Calculated properties

Compound & Symmetry & System & Functional & Near-Fermi-level density of states (DOS, window half-width ≈ 0.2 eV) [states/eV per atom] \\
\hline
Au2 Li1 Pb1 Sn2 & R3m, no. 160 & - & PBEsol & 0.477 \\
BaSi2 & P6/mmm & at 1 GPa & PW91+SOC & 0.575 \\